DFT results

tetragonal Sr$_2$MgCu$_3$Ge$_4$ (space group P-4m2) / DFT (r2SCAN) / electric field gradient V$_{zz}$ at Sr: 3.38 ×10²¹ V/m² / asymmetry parameter η of the Sr EFG tensor: 0.01 / magnitude of the Sr quadrupole coupling constant: 25.0 MHz / highest NQR transition frequency for Sr: 4.16 MHz / electric field gradient V$_{zz}$ at Mg: -0.47 ×10²¹ V/m² / asymmetry parameter η of the Mg EFG tensor: 0.00
monoclinic KDy$_2$Cl$_7$ (space group P2$_1$/c) / r2SCAN+rVV10 / electric field gradient V$_{zz}$ at K: 0.85 ×10²¹ V/m² / asymmetry parameter η of the K EFG tensor: 0.63 / magnitude of the K quadrupole coupling constant: 1.24 MHz / highest NQR transition frequency for K: 0.657 MHz